Calculated properties

Q: What does r2SCAN+U give for BaCoO2 (space group P21/c)?
A: The net magnetization is 0.0 μB/atom.

Task: estimate the r2SCAN+rVV10 result for HfNAt (space group Pmmn).
Answer: net magnetization 0.0 μB/atom